Simulation summary

crystal & symmetry & theory & ρ$_{calc}$ [g/cm^3] & mean nearest-neighbour (NN) spacing [Å] & cell parameter a [Å] & c [Å] & average distance from the Sr site to its 6 nearest neighbors [Å] \\
\hline
NaSrTeI & R3m & r2SCAN & 4.086 & 3.250 & 4.749 & 22.79 & 3.345 \\